r²SCAN predicts that Ti4CO in I-4m2 has a net magnetic moment μ of 0.00 Bohr magnetons per atom.

r²SCAN gives Ca2AgSbO6 in P21/m a net magnetic moment μ of 0.00 Bohr magnetons per atom.